First-principles data

With SevenNet-0 (machine-learned potential), we obtain for tetragonal TiNbCN [I41md] a minimum optical phonon frequency ω_min at the Γ point (imaginary modes negative) of 133.4 cm⁻¹.
Calculations on rhombohedral W7Cr6 [R-3m] with DFT-PBEsol yield a bulk modulus B0 of 303 GPa.
With DFT-PBEsol, we obtain for the monoclinic RbAgHgSe2 (0 1 0) surface [C2/m] (slab thickness = 6.6 Å) a specific surface energy of 0.2 J/m2.
With HSE06+D3(BJ), we obtain for Zr2TiVS8 [P2/m] a near-Fermi-level density of states (DOS, window half-width ≈ 0.4 eV) of 0.043 states/eV per atom, a degree of spin polarisation around EF of 64.48 % and a largest local spin magnetic moment μ_spin of 1.062 Bohr magnetons.
With DFT-HSE06, we obtain for monoclinic CuAg3Hg2Si2Se4Te4 [C2] (remark: doubtful: it includes the strain energy of another functional's geometry) a ΔH_mix relative to Cu2HgSiSe2Te2 (Aem2) and Ag2HgSiSe2Te2 (Aem2) of -4.843 meV atom⁻¹.
Calculations on Cr at the Al position in chalcopyrite CuAlTe2 (sublattice concentration 1/8) with DFT-PBEsol yield a net magnetic moment of the simulation cell (spin only) of 3 Bohr magnetons and a largest local spin magnetic moment μ_spin of 3.040 Bohr magnetons.
Calculations on the (11-20) surface of YHfP2 [R-3m] (7.6 Å film) with WC yield a near-Fermi-level density of states (DOS, window half-width ≈ 0.2 eV) of 0.425 states/eV per atom.
With DFT (LDA), we obtain for Pb substituting for Tl in TlTe [C2/c] (1 in 16) (remark: doubtful) a near-Fermi-level density of states (DOS, window half-width ≈ 0.4 eV) of 0.232 states/eV per atom.